formula, system, method, remark, result
adsorbate-free Co(0001), "surface Co atom (bonded to H and 9 Co, and to Si of the adsorbate; 0.1 Å above the adsorbate-free surface's top heavy atom; one of 3 alike) beside reacted SiH4 (split into SiH3 (on Co) and H (on Co)), surface concentration Γ = 1.19 nm⁻²", RPBE ΔSCF on r2SCAN+rVV10 geometries, "its lab check passed, but had no case like this; other products may be lower; about the mean of a spin-split line", Co 2p3/2 chemical shift referenced to the substrate's own Co 2p3/2 line 0.02 eV
"(111)-oriented CoSi2 with a bare surface ending in the atomic planes Si, Co, Si", "surface Co atom (bonded to 7 Si, and to S of the adsorbate; 0.3 Å below the adsorbate-free surface's top heavy atom) beside intact adsorbed EtSH, surface concentration Γ = 0.91 nm⁻²", r2SCAN ΔSCF on r2SCAN+rVV10 geometries, "its lab check passed, but had no case like this", Co 2p3/2 chemical shift referenced to the substrate's own Co 2p3/2 line -0.14 eV; Co 2p3/2 initial-state shift vs. the substrate line 0.05 eV; final-state (screening) contribution to the Co 2p3/2 binding energy shift from the substrate line -0.19 eV